DFT results

B4 zinc oxide, Sc–vacancy pair moving on the Zn sublattice, path: the lowest for long-range travel within one plane, charge -1
functional: r²SCAN
remark: not checked against measurements
migration barrier: 1.22 eV

HZO (Pc), complex of N on the O site and Sc on the Hf site, polar orthorhombic phase, Hf and Zr in alternate (001) planes, charge +1, spin 1/2, on the O site with 2 Hf and 1 Zr at a mean 2.11 Å, about C1 symmetry, nucleus: Sc with 6 O at 2.00 to 2.27 Å and 1 N at 2.08 Å, part of the defect, 2.08 Å from the atom with the most spin
functional: r²SCAN on HSE06 geometries
net spin on the atom (in its Voronoi cell): -0.001 electrons

quartz (silica) (P3221), complex of Hf on the Si site and Zr on the Si site, charge -1, spin 1/2, about C1 symmetry, nucleus: Hf with 4 O at 1.92 to 1.95 Å, part of the defect, 3.06 Å from the atom with the most spin
functional: PBEsol on HSE06 geometries
remark: a lower, rearranged state exists
net spin on the atom (in its Voronoi cell): 0.211 electrons

zinc blende gallium arsenide, Au on the Ga site, charge 0, spin 1, about C3v symmetry, nucleus: Ga with 4 As at 2.43 to 2.45 Å, 4.12 Å from the atom with the most spin, mean of 3 alike
functional: HSE
remark: the ground state is unsure; sensitive to the k-mesh
net spin on the atom (in its Voronoi cell): 0.001 electrons
net s spin on the atom (in its PAW sphere): -0.003 electrons
net p spin on the atom (in its PAW sphere): -0.004 electrons
net d spin on the atom (in its PAW sphere): 0.005 electrons

amorphous Ga-Zn oxide (Ga:Zn = 5:1), Ga atom (bonded to 4 O at 1.82 to 1.91 Å) (the lower in coupling of 2 such), defect-free, quenched sample 3
functional: HSE06 on r²SCAN geometries
remark: such values missed their lab check; a learned potential made the glass
quadrupole coupling C_Q of ⁷¹Ga: 18.2 MHz

an extra Rh atom in amorphous TeO2, charge 0, mean over cells
functional: HSE06 on r²SCAN geometries
remark: not checked against measurements; a learned potential made the glass; a lower path may be missing
barrier to migrate 10 Å from its lowest site: 2.10 eV

hydroxylated monoclinic HfO2(001), with 7.6 bridging OH per nm², reaction O-H* + O-Mg(C5H5)* → (O)2Mg* + CpH (later ligand exchange; following O-H* + MgCp2 → O-Mg(C5H5)* + CpH; the grafted Mg is bonded to two O and one OH of the surface), 1.06 nm² cell
functional: HSE06-D3(BJ)//r²SCAN+rVV10
remark: not checked against measurements
reaction energy (to the separated products): 2.55 eV
reaction energy (to the separated products, at the best site found): 1.62 eV
reaction energy (to the adsorbed products, before desorption): 1.18 eV
desorption energy of the gaseous product: 1.38 eV

one Ga atom on free-standing pristine monolayer 1T-PtSe2
functional: rev-vdW-DF2 on r²SCAN+rVV10 geometries
remark: the same calculation in r2SCAN+rVV10 missed its lab check; may not be converged; at its deepest site the atom has taken the place of one Pt, which it pushed off
binding energy (at its deepest site, against the free atom, positive if bound): 2.38 eV